crystal	space group	system	theory	remark	result
baddeleyite-type hafnium oxide	-	interstitial titanium atom (Ti_i), charge state -1, total spin 1/2, approximate point group C1	DD-PBE0 on HSE06 geometries	-	total spin population on the Hf atoms 0.32 electrons; total spin population on the O atoms 0.21 electrons; total spin population on the Ti atoms 0.47 electrons
niobium disilicide	#180	copper on the silicon site (Cu_Si)	RPBE	not checked against measurements	formation energy relative to the most stable Cu site in the extreme Nb-rich limit, where a native defect has zero formation energy 0.00 eV; formation energy relative to the most stable Cu site in the extreme Si-rich limit, where a native defect has zero formation energy 2.25 eV; ΔE_f relative to the most stable Cu site (midpoint chemical potentials) 0.00 eV
a free-standing (101) film of 8 cation layers cut from polar orthorhombic (Pca21) Hf0.5Zr0.5O2	-	polar axis c, Hf and Zr in alternate planes, with 1 × (O replaced by N on the positive face and O replaced by F on the negative face) per 37 Å² cell	LDA on r²SCAN+rVV10 geometries	not checked against measurements	surface energy (mean of both faces, relative to the crystal and free HF and NH3 and H2O at 0 K) 2.04 J m⁻²; energy relative to the bulk monoclinic (P21/c) phase and free HF and NH3 and H2O at 0 K 630.3 meV per cation; E_rel of the parent crystal (reference: bulk monoclinic P21/c) 43.3 meV per cation; energy change from the bare film (per pair of charges put on the faces, taking up HF and NH3 and giving off H2O, negative if favorable) -0.053 eV; vacuum level on the side the polarization points toward minus that on the opposite side -0.61 eV
CH3CCHCCH3 adsorbed on Al/Rh-terminated RhAl(110)	-	-	r²SCAN+rVV10//rev-vdW-DF2	the same calculation in rev-vdW-DF2 missed its lab check	formation energy referenced to gas-phase CH4 and H2 5.22 eV
amorphous indium gallium zinc oxide with an atomic ratio of In:Ga:Zn = 2:2:1	-	O atom (bonded to 2 In, 1 Ga and 1 Zn at 1.96 to 2.30 Å), quenched, defect-free, sample ID 5	r²SCAN	such values missed their lab check; a learned potential made the glass	¹⁷O C_Q 1.47 MHz; asymmetry η_Q of the quadrupole coupling tensor 0.77
zinc blende GaN with Mg on 12.5% of the cation sites and Hf on 12.5% of the cation sites	-	stress-free, one quasi-random Ga36Mg6Hf6N48 cell	GGA-PBEsol	not checked against measurements	cell parameter a 4.577 Å
amorphous In-Ga oxide (In:Ga = 1:2)	-	In atom (bonded to 5 O; 2.80 Å from the defect) at interstitial H (charge -1; as a hydroxyl; nearest metals In at 2.4 Å, In at 2.7 Å, In at 2.7 Å, In at 2.8 Å and In at 3.0 Å)	r²SCAN	not checked against measurements; a learned potential made the glass; it may ionize in a larger cell; metals trap two of the electrons, and in HSE06 such forms are almost never as stable as charge +1; includes a lasting rearrangement of the glass; without the cell's charged background, about 0.2 eV higher per unit of positive charge; with the core hole its sign may differ	initial-state chemical shift of the In 1s binding energy from its mean in the defect-free film 0.03 eV; In 1s BE shift (initial state only, same atom, defective minus pristine) 0.22 eV
bare non-crystalline InGaZnO4	-	Ga atom (bonded to 3 Cl, and to 2 O of the surface) of intact adsorbed GaCl3, adsorbed at a surface density of 0.86 × 10¹⁴ per cm²	PBEsol ΔSCF on r²SCAN+rVV10 geometries	its lab check passed, but had no case like this; one small patch, and a learned potential made the glass; partly dissociated, with a bond stretched by over 18%	Ga 2p3/2 core-level shift with respect to the substrate line 0.98 eV
SiH3SiH* → SiH3* + SiH* on the Si-terminated (10-11) surface of hexagonal MoSi2	-	-	rev-vdW-DF2	this method missed its lab check; the surface itself rearranges; an earlier saddle may be higher	activation energy from the adsorbed reactant 0.54 eV
Al(CH3)3Br* → Al(CH3)2Br* + CH3* on Al-terminated Al3Ta(110)	-	-	harmonic transition-state theory on RPBE//rev-vdW-DF2	-	log10 k_f(200 °C) in s⁻¹ 9.1; log10 k_f(300 °C) in s⁻¹ 9.7; log10 k_f(400 °C) in s⁻¹ 10.2; log10 of the reverse reaction rate per site in s⁻¹ at unit coverages and 300 °C 6.4
bond scission of adsorbed CH3CNH that gives CH2CNH* and H* on rhodium (111)	-	-	rev-vdW-DF2	-	stretched C-H bond length in the TS geometry (bond breaking) 1.54 Å; rigid-slab imaginary frequency at the first-order saddle point, given as a positive number 845 cm-1; Bader charge on the adsorbate in the transition state (net) -0.29 e; zero-point energy correction to the forward activation energy -0.14 eV
a shorted capacitor of polar (Pca21) ZrO2 (001) between W-ended WN(0001) electrodes	-	8 cation planes thick, NiAs-type WN strained to fit the film, abrupt single-domain model, polarization counted from cubic fluorite, planes counted from the interface that the polarization points away from	r²SCAN+rVV10	not checked against measurements; the electrode is strained by up to 6.8%	Fermi-level density of states of cation layer 7 0.0061 per eV per cation; Fermi-level density of states of cation layer 8 0.13 per eV per cation